Computed values

Q: What does RPBE ΔSCF on r2SCAN+rVV10 geometries give for a C atom (bonded to O and Co, and to Rh of the surface; one of 4 alike) of intact adsorbed dicobalt hexacarbonyl tert-butylacetylene on bare Rh(111) slab (coverage 1.01 × 10¹⁴ cm⁻²) (remark: not checked against measurements; partly dissociated, with a bond stretched by over 18%; at best metastable, as a reacted form is lower)?
A: The core-level C 1s binding-energy shift (relative to C bonded to O and Co in gaseous CCTBA, a mean over 6 such atoms, after adding the adsorbate-free surface's work function) is -2.57 eV.

Q: What does r2SCAN+rVV10 give for the reaction ZrCp(NMe2)3 → Zr(C5H5)(NMe2)2* + NMe2* (dissociative adsorption) on bare monoclinic HfO2(-111) (1.31 nm² cell)?
A: The Bader charge of the reacting Hf atom at the transition state is 2.71 e, the Bader charge of the reacting O atom at the transition state is -1.33 e, the Bader charge of the reacting Zr atom at the transition state is 2.36 e and the Bader charge of the reacting N atom at the transition state is -1.18 e.

Task: estimate the detailed balance with unit sticking on rev-vdW-DF2 result for Al(CH3CH(CH2)CH3)2Cl adsorbed on Al/Cu-terminated η2-CuAl(001) (axes b < c < a) (remark: this method missed its lab check on binding energies).
Answer: base-10 logarithm of the desorption rate constant in s⁻¹ at 200 °C -1.9, base-10 logarithm of the desorption rate constant in s⁻¹ at 300 °C 1.7 and base-10 logarithm of the desorption rate constant in s⁻¹ at 400 °C 4.2

Task: estimate the r2SCAN+rVV10 result for a ferroelectric Pca2_1 Hf0.5Zr0.5O2(001) film sandwiched between Ti(0001) electrodes under short-circuit conditions (8 cation planes thick, ordered alloy, hcp Ti strained to fit the film, abrupt single-domain model, polarization counted from cubic fluorite, planes counted from the interface that the polarization points away from) (remark: not checked against measurements; the film became distorted at an interface).
Answer: layer-resolved density of states at EF for cation layer 7 0.039 per eV per cation and layer-resolved density of states at EF for cation layer 8 0.22 per eV per cation

Task: estimate the HISS result for N on O's site next to a vacancy of Zn in InGaZnO4 (space group P2/m) (with its cations ordered, on the O site with 2 Ga + 2 Zn neighbours at a mean 1.99 Å, net spin 1 μB at charge +2 and 2 μB at charge +1, in a metastable form at charge +2) (remark: the same atoms are lower as another defect; from an extrapolated curve; such barriers missed their lab check, and real ones can be far lower).
Answer: electron capture barrier Eb (classical, CCD, initial charge state q = +2) 0.01 eV

Q: What does harmonic transition-state theory on r2SCAN+rVV10//rev-vdW-DF2 give for SiH3N(CH3)2* → N(CH3)2* + SiH3* on Si-terminated NbSi2(10-12) with 7.8 CH3 nm⁻² preadsorbed (1.53 nm² surface supercell) (remark: the same calculation in rev-vdW-DF2 missed its lab check on clean surfaces' barriers; the saddle has no imaginary mode on a rigid slab; the surface itself rearranges; the layer rearranges into a higher form than its reference, and a lower one may exist; may include a further rebuilding of the surface; may be too fast, as any rise to the separated fragments isn't counted)?
A: The common logarithm of the reaction probability per surface collision from the gas phase at 300 °C, layer blocking not included is -17.2.

Q: What does DD-PBE0 on HSE06 geometries give for an interstitial copper atom in c-silicon (charge 0, spin 1/2, about Td symmetry, nucleus: Cu with 10 Si at 2.42 to 2.76 Å, part of the defect and with the most spin) (remark: not checked against measurements; probably depends on the cell's size)?
A: The CQ(⁶³Cu) is 0.00 MHz.

Q: What does DFT-r2SCAN give for an O atom (bonded to 1 Ga and 3 Zn at 1.86 to 2.06 Å) in amorphous Ga-Zn mixed oxide with a molar Ga-to-Zn ratio of 1:2 (pristine, quenched model 3) (remark: such values missed their lab check; a learned potential made the glass)?
A: The ¹⁷O quadrupolar coupling constant C_Q is -2.72 MHz and the ηQ is 0.26.

Q: What does ωB97X-D3(BJ) give for the gas-phase reaction WO(NH2)2F2 + NH3 → WO(NH2)3F + HF?
A: The r(W–F) of the reacting bond in the first reactant is 1.96 angstrom, the MBO of the reacting W–F bond in reactant 1 is 0.77, the q_Hirshfeld(W) in the first reactant is 0.84 e, the internuclear distance of the reacting H–N bond in the second reactant is 1.01 angstrom and the H–N Mayer bond order in the second reactant (reacting bond) is 1.00.

Task: estimate the LAK with a full core hole on r2SCAN geometries result for an O atom (neighbours Zn at 1.90 Å (which has 4 O), In at 2.18 Å (5 O), In at 2.22 Å (6 O), In at 2.40 Å (6 O)) in amorphous In-Zn mixed oxide with a molar In-to-Zn ratio of 2:1 (quenched, defect-free, sample ID 7, 1 eV broadening applied, energy calibrant: measured ZnO peak) (remark: such values missed their lab check; a learned potential made the glass).
Answer: O K-edge absorption threshold (taken at a cross-section of 0.25 Mb) 531.54 eV, spectral centroid Ec of the oxygen K-edge absorption in the range 528 to 548 eV 538.14 eV, O K-edge NEXAFS peak position (1st of 4) 533.2 eV, O K-edge absorption peak energy (2nd of 4 peaks) 535.5 eV, photon energy at the 3rd of 4 O K-edge absorption maxima 540.0 eV and O K-edge XANES peak energy (peak 4 of 4) 544.8 eV

Task: estimate the rev-vdW-DF2//r2SCAN+rVV10 result for the reaction Ga-O-H* + SiH(NMe2)3 → Ga-O-SiH(NMe2)2* + HNMe2 (next cycle's ligand exchange; following O-H* + GaMe3 → O-GaMe2* + CH4 and then O-GaMe2* + H2O → O-GaMe(OH)* + CH4 and then O-GaMe(OH)* + H2O → O-Ga(OH)2* + CH4; the grafted Ga is bonded to one O and one OH of the surface) on α-cristobalite SiO2(101) with 4.9 single silanols per nm² (1.63 nm² cell) (remark: not checked against measurements; the starting surface has a lower form).
Answer: energy of the separated products relative to the separated reactants -1.18 eV and energy of reaction ΔEr at the most favourable site studied (reactants and products both separated) -1.27 eV

Q: What does r2SCAN+rVV10 give for diffusion of the interstitial C along the coincidence interface of C54 TiSi2(001) with two sheets of graphene (matched at 1:4 surface cells, rotated by 0.1°, graphene strained by -2.8% and -3.4%, with a the shortest axis and c the longest) (remark: the same calculation in r2SCAN missed its lab check; an idealized interface; a path might leave an antisite behind; some host atoms leave their sites in the lowest form)?
A: The energy barrier to migration along [110] is 1.77 eV, the migration energy in the plane, orthogonal to [110] is 1.77 eV, the minimum migration barrier over directions, relative to the bulk value is 0.78 eV and the migration barrier in the easiest direction minus the bulk's, plus the segregation energy is -0.79 eV.

Q: What does r2SCAN+rVV10 give for an SnS-type monolayer of SiGeSeTe (Si and Te above, Ge and Se below) (uniform polarization reversal at fixed lattice) (remark: not checked against measurements; the gap closes away from the polar form, so it's sensitive to the k-mesh)?
A: The E_barrier (polarization switching) is 186.27 meV per 4-atom cell.

Task: estimate the transition-state theory on RPBE with r2SCAN+rVV10's prefactor result for a single Zr adatom on W(100) (remark: the same calculation in r2SCAN+rVV10 missed its lab check on barriers).
Answer: hop frequency per pathway in the second easiest direction at 25 °C 4.7e-10 s⁻¹, hop frequency per pathway in the second easiest direction at 100 °C 1.1e-05 s⁻¹, hop frequency per pathway in the second easiest direction at 250 °C 1.1 s⁻¹ and hop frequency per pathway in the second easiest direction at 400 °C 670 s⁻¹

Task: estimate the DLPNO-CCSD(T)/CBS//B3LYP-D4 plus ωB97M-V/SMD solvation result for the aqueous reaction with reactants SiF2(NH2)(NHSiH3) and H2O2 and products SiH3(NH2) and SiF2(NH2)(OOH) (in pure water, 1 M undissociated molecules, continuum solvation only) (remark: checked against only a few measurements).
Answer: reaction Gibbs energy ΔrG at 25 °C -3.1 kJ mol⁻¹

Q: What does r2SCAN+rVV10 give for Ni/Cu(110) (single adatom, 1.5% biaxial tensile strain) (remark: the adatom is metastable, as it's lower once it enters or rearranges the surface)?
A: The nearest Cu neighbor distance at the minimum-energy binding site is 2.30 angstrom, the vertical distance above the outermost atom of the clean surface, at the minimum-energy site is 1.07 angstrom, the Bader charge in the most favourable adsorption site is 0.01 e and the adatom local spin magnetic moment, magnitude, by Hirshfeld analysis at the energetically most favorable site is 0.94 μ_B.

Q: What does HSE06 on r2SCAN geometries give for an O atom (bonded to 2 In and 1 Ga at 1.82 to 2.16 Å) in amorphous In-Ga-Zn-O (In:Ga:Zn = 5:1:6) (pristine, quenched model 7) (remark: such values missed their lab check; a learned potential made the glass)?
A: The ¹⁷O quadrupolar coupling constant C_Q is 5.93 MHz.

Task: estimate the harmonic transition-state theory on r2SCAN+rVV10//rev-vdW-DF2 result for the reaction Ni(CH2CHCH2)(Cp)* → Ni(cyclo[CCHCHCHCH])(CH2CHCH2)* + H* on Al/Ni-terminated NiAl(110) precovered with 22.4 Ni per nm² (0.94 nm² surface supercell) (remark: the same calculation in rev-vdW-DF2 missed its lab check on clean surfaces' barriers; the surface itself rearranges; may include the slab's own magnetism; the program warned about an electronic state; an adsorbate's ring lies on the surface, and has nearly left its metal; an adsorbed state may be short-lived; the barrier may be too high, as the path starts above the reactants' lowest state; only an estimate, as no saddle converged; may be too fast, as any rise to the separated fragments isn't counted).
Answer: log10 kf(200 °C) in s⁻¹ 6.8, log10 kf(300 °C) in s⁻¹ 7.9 and log10 kf(400 °C) in s⁻¹ 8.7

Task: estimate the DFT-HSE06 result for a lithium substitutional on gallium next to an indium substitutional on gallium in α-gallium nitride (charge -1, spin 1/2, about Cs symmetry, nucleus: N with 4 Ga at 1.95 to 1.96 Å, 2.98 Å from the atom with the most spin, mean of 2 alike).
Answer: a_iso(¹⁴N) 4.14 MHz, dipolar hyperfine coupling T of ¹⁴N (A∥ = A_iso + 2T) 2.52 MHz, quadrupolar coupling constant CQ for nitrogen-14 0.22 MHz, quadrupolar asymmetry parameter ηQ 0.42, integrated spin magnetization in the atom's Voronoi volume 0.044 electrons and spin-up minus spin-down s occupation in the atom's PAW sphere 0.002 electrons

Task: estimate the BEEF-vdW on rescaled rev-vdW-DF2 geometries result for migration of the C atom deeper into ZrSi2 at its Si-terminated (021) surface (axes c < a < b, 1.6 C atoms/nm², from its most stable site up to 2.58 Å deep to that 2.58 to 5.16 Å deep) (remark: not checked against measurements; a host atom moved far off its site).
Answer: overall activation barrier Ea (not ZPE-corrected) 2.30 eV

Q: What does HSE06 on r2SCAN geometries give for an In atom (bonded to 6 O at 2.09 to 2.38 Å) in amorphous In-Zn mixed oxide with a molar In-to-Zn ratio of 1:2 (pristine, quenched model 4) (remark: such values missed their lab check, which had only other elements; a learned potential made the glass)?
A: The ¹¹⁵In NMR quadrupolar coupling parameter C_Q is 226 MHz.

Task: estimate the r2SCAN with HSE06 band edges result for an interstitial manganese atom in Aurivillius-phase strontium bismuth tantalate (space group Cmc2_1, #36) (remark: a lower state may be missing; such peaks were too low in GaN).
Answer: PL peak position for radiative electron capture by the +4 charge state 1.11 eV

Q: What does DFT (LDA) give for a SnS-type PbSnSeTe monolayer with Sn and Te on top and Pb and Se on the bottom (high-symmetry nonpolar form, relaxed lattice) (remark: not checked against measurements; it has no polar well)?
A: The energy measured from that of the polar phase is 0.00 meV per 4-atom cell.

Q: What does r2SCAN with a full core hole give for an O atom (neighbours Ga at 1.86 Å (which has 5 O), Ga at 1.92 Å (5 O), In at 2.24 Å (5 O)) in amorphous In-Ga oxide (In:Ga = 3:1) (defect-free, quenched sample 6, 1 eV broadening, energy scale calibrated to ZnO's measured peak) (remark: not checked against measurements; a learned potential made the glass)?
A: The O K-edge XAS peak cross-section (1st of 3 peaks) is 1.09 Mb, the maximum cross-section σ_max of O K-edge absorption peak 2 of 3 is 0.61 Mb and the O K-edge XANES intensity at the top of peak 3 of 3 (as a cross section) is 0.58 Mb.

Q: What does RPBE//rev-vdW-DF2 give for the surface reaction H2O2(ads) → 2 OH(ads) on Mo(110) with (CH3)3CN preadsorbed at a coverage of 2.9 nm⁻² (1.75 nm² surface supercell) (remark: no saddle, as the path falls straight to the products; a reactant or product has no intact minimum)?
A: The energy at the proposed path's maximum minus that of the non-interacting adsorbed products is 4.92 eV and the apparent barrier along the proposed path, referenced to the gas-phase reactant is 0.12 eV.

Task: estimate the DFT-r2SCAN result for a Ga atom (bonded to 4 O; 3.93 Å from the defect) at an O vacancy holding two H (charge +2; as one H on metal and a hydroxyl; the missing O was bonded to 1 In and 2 Ga; nearest metals Ga at 1.8 Å, Ga at 2.0 Å, In at 2.6 Å, In at 3.3 Å and In at 3.3 Å) in amorphous In-Ga mixed oxide with a molar In-to-Ga ratio of 2:1 (remark: not checked against measurements; a learned potential made the glass; includes a lasting rearrangement of the glass; without the cell's charged background, about 0.2 eV higher per unit of positive charge; with the core hole its sign may differ).
Answer: initial-state Ga 1s core-level shift (CLS) from the mean Ga binding energy in the defect-free film -0.07 eV and initial-state Ga 1s core-level binding energy shift relative to the same atom in the defect-free structure -0.09 eV

Task: estimate the transition-state theory on r2SCAN+rVV10 result for the reaction NH3(g) → NH2* + H* (dissociative adsorption; NH2 goes to the Ga atom and H to the N atom) at two bonded surface atoms (bare Ga and bare N) on clean GaN(10-10), with one Si atom in the nearest like top site that isn't bonded to the site (1.32 nm² cell) (remark: this method missed its lab check on barriers; the adsorbed state is at another site).
Answer: log10 k_ads→TS (k in s⁻¹) at 700 °C 8.2, log10 k_ads→TS (k in s⁻¹) at 900 °C 9.1 and log10 k_ads→TS (k in s⁻¹) at 1100 °C 9.8

Q: What does rev-vdW-DF2 give for the band of the antisymmetric Si-C stretch of CH3 bonded to Si (mixed with the rock of CH3 bonded to Si; the lower in wavenumber of 2 such; one mode per cell) at the reacting site after the step N-H* + SiMe2(NMe2)2 → N-SiMe2(NMe2)* + HNMe2 on β-Si3N4(0001) with 6.0 NH2 and 6.0 NH per nm² (1.5 nm² cell) (remark: not checked against measurements; the product may have lower forms)?
A: The IR intensity per cell with the field normal to the surface is 0.0 km/mol.

Q: What does rev-vdW-DF2 give for IrF6* → IrF5* + F* on Ir(211) precovered with 7.3 NH/nm² (1.09 nm² surface supercell) (remark: the layer rearranges into a higher form than its reference, and a lower one may exist)?
A: The length of the breaking Ir-F bond in the transition state is 2.43 angstrom, the magnitude of the TS imaginary frequency with the slab atoms held fixed is 99 cm^-1, the Bader charge on the adsorbate in the transition state (net) is -1.72 e and the ZPE correction to the forward barrier is -0.01 eV.

Q: What does r2SCAN+rVV10 give for a shorted MIM capacitor with a wurtzite Al0.67Sc0.33N(0001) dielectric and Pt(111) electrodes (8 cation planes thick, ordered alloy with zigzag chains of the rarer cation, fcc Pt strained to fit the film, abrupt single-domain model, polarized from bottom to top, with one added N atom in the layer of cation plane 7 from the bottom, one per 55 Å², neutral cell, planes counted from the interface that the polarization points away from) (remark: not checked against measurements)?
A: The Fermi-level-referenced band shift from the defect at cation plane 7 is 0.02 eV and the Fermi-level-referenced band shift from the defect at cation plane 8 is 0.07 eV.

Q: What does TASK give for O_i near the SiO2/GaN interfaces (polar faces of GaN) (0.1 Å from interface 1 on the GaN side, Ga-polar GaN(0001)/SiO2, bound to 2 Si in the 0 charge state and 2 Ga in the -2 state) (remark: one site in one model; the defect moves or rebonds away from this site; the same calculation in HSE06 missed its lab check)?
A: The thermodynamic charge transition level ε(0/-1) referenced to the GaN valence band maximum is 1.01 eV.

Q: What does r2SCAN + T-matrix give for an interstitial fluorine atom in zinc blende indium arsenide (space group F-43m, #216) (net charge -1 e) (remark: not checked against measurements; the defect's scattering is probably a little low; a charged defect's resonance can depend on the cell's size; the host's gap nearly or wholly closes in this functional)?
A: The lowest phonon resonance frequency (sharp or broad resonance) in the scattering phase shifts is 1.5 THz.